Task: estimate the DFT-r2SCAN result for TiCu2S3 in C2/m, No. 12.
Answer: copper phonon band centre 136 1/cm, titanium phonon band centre 222 1/cm and sulfur phonon band centre 265 1/cm

Task: estimate the DFT-r2SCAN result for UCa2Li3Se6 in C2/m, No. 12.
Answer: lithium phonon band centre 188 1/cm, calcium phonon band centre 182 1/cm, uranium phonon band centre 112 1/cm and selenium phonon band centre 127 1/cm

Q: What does r²SCAN+rVV10 give for EuI2 in P21/c?
A: The europium phonon band centre is 75 1/cm and the iodine phonon band centre is 73 1/cm.

Q: What does DFT-r2SCAN give for Sr7CaRh2O12 in R32?
A: The ⟨ω_ph⟩ is 280 1/cm, the equivalent Debye temperature for the first phonon frequency moment is 537 K, the largest frequency gap in the phonon band structure is 16 1/cm, the ZPE is 52.0 meV atom⁻¹ and the c_v at 298 K is 0.439 J g⁻¹ K⁻¹.

Q: What does r²SCAN+U give for Nb2TiBa3O9 in P-3m1, No. 164?
A: The barium phonon band centre is 111 1/cm, the titanium phonon band centre is 280 1/cm, the niobium phonon band centre is 239 1/cm and the oxygen phonon band centre is 381 1/cm.

Q: What does DFT-r2SCAN give for Al8Fe4Sc in I4/mmm, No. 139?
A: The scandium phonon band centre is 186 1/cm, the iron phonon band centre is 226 1/cm and the aluminum phonon band centre is 282 1/cm.

Q: What does DFT-r2SCAN give for Hf3CeO8 in P-1, No. 2?
A: The cerium phonon band centre is 177 1/cm, the hafnium phonon band centre is 156 1/cm and the oxygen phonon band centre is 433 1/cm.

Task: estimate the r²SCAN+rVV10 result for Sn4S5 in I4/m, No. 87.
Answer: tin phonon band centre 92 1/cm and sulfur phonon band centre 158 1/cm

Task: estimate the r²SCAN+rVV10 result for C16H12MnN8 in C2/c, No. 15.
Answer: manganese phonon band centre 172 1/cm, carbon phonon band centre 847 1/cm, nitrogen phonon band centre 606 1/cm and hydrogen phonon band centre 1672 1/cm

Task: estimate the r²SCAN+U result for NiAsO4 in I41md.
Answer: nickel phonon band centre 312 1/cm, arsenic phonon band centre 277 1/cm and oxygen phonon band centre 492 1/cm

Task: estimate the DFT-r2SCAN result for AgBa2F8 in Immm, No. 71.
Answer: silver phonon band centre 196 1/cm, barium phonon band centre 102 1/cm and fluorine phonon band centre 249 1/cm

Q: What does r²SCAN+rVV10 give for SnAg2SrSeS3 in P1, No. 1?
A: The silver phonon band centre is 77 1/cm, the strontium phonon band centre is 83 1/cm, the tin phonon band centre is 146 1/cm, the selenium phonon band centre is 137 1/cm and the sulfur phonon band centre is 219 1/cm.

Q: What does DFT-r2SCAN give for BNGS in P321, No. 150?
A: The barium phonon band centre is 104 1/cm, the gallium phonon band centre is 247 1/cm, the niobium phonon band centre is 244 1/cm, the silicon phonon band centre is 586 1/cm and the oxygen phonon band centre is 456 1/cm.

Q: What does DFT-r2SCAN give for rock-salt InAs in Fm-3m?
A: The indium phonon band centre is 91 1/cm and the arsenic phonon band centre is 109 1/cm.

Task: estimate the r²SCAN+rVV10 result for TlTbSe2 in R-3m.
Answer: thallium phonon band centre 44 1/cm, terbium phonon band centre 103 1/cm and selenium phonon band centre 130 1/cm

Q: What does r²SCAN+rVV10 give for potassium trichlorocuprate(I) in Pnma, No. 62?
A: The potassium phonon band centre is 120 1/cm, the copper phonon band centre is 94 1/cm and the chlorine phonon band centre is 153 1/cm.